Calculated properties

- MgTa₂Zr (space group P4mm): r²SCAN-L E_f 0.2 eV/atom
- AgAl₂CuTe₄ (space group I4̄): r2SCAN E_f -0.4 eV/atom
- Al₂KRbS₄ (space group Pm): LDA E_f -1.4 eV/atom
- KSSeTl (space group Ima2): r2SCAN E_f -0.8 eV/atom
- AuCa₂Sr (space group P4mm): BLYP E_f -0.5 eV/atom
- SrAuNiZn (space group R3m): MS2 (remark: doubtful: it includes the strain energy of another functional's geometry) E_f -0.2 eV/atom
- LuO₂ (space group C2/m): PBEsol E_f -3.0 eV/atom
- K2In2SiGe3O12 (space group P1): r²SCAN+D3(BJ) (remark: doubtful: it includes the strain energy of another functional's geometry) E_f -2.1 eV/atom
- FeIr₂Rh (space group I4̄m2): PET-OMat-S (machine-learned potential) E_f -0.1 eV/atom
- niobium monoselenide (space group P6̄m2): PBEsol E_f -0.7 eV/atom
- Be₂GeP₃SbSi (space group P1): HSE06 E_f -0.3 eV/atom
- GaNiZr₄ (space group I422): PBEsol E_f -0.4 eV/atom
- BaSn₂Te₃ (space group P3̄m1): MACE-MPA-0 (machine-learned potential) E_f -0.8 eV/atom
- K2SnH6 (space group Fm-3m): r2SCAN E_f 0.0 eV/atom
- thallium tin triiodide (space group R3̄): rVV10 E_f -0.9 eV/atom
- BiGa₄Sb₃ (space group I4mm): r²SCAN+D3(BJ) (remark: doubtful: it relaxed to a cell whose proportions differ from the given one's by over 8%) E_f 0.0 eV/atom
- Al₄AsP₃ (space group Amm2): WC (remark: doubtful: it includes the strain energy of another functional's geometry) E_f -0.6 eV/atom
- InLa₂MgN (space group P4/mmm): PBEsol E_f -0.8 eV/atom
- Ag₂Ca₃Ge (space group P4/mmm): LDA E_f -0.5 eV/atom
- AuCuRb₂Te₂ (space group P6̄m2): MACE-MPA-0 (machine-learned potential) E_f -0.6 eV/atom
- Ca₂In₄NiPt (space group Amm2): optB88-vdW (remark: doubtful: it includes the strain energy of another functional's geometry) E_f -0.6 eV/atom
- AlGaSe₄Sr (space group P4/nbm): HSE06 E_f -1.3 eV/atom
- BBe₂F₂KO₃ (space group R32): LDA (remark: doubtful: it includes the strain energy of another functional's geometry) E_f -3.1 eV/atom
- CsS₂Sc (space group R3̄m): r2SCAN E_f -2.0 eV/atom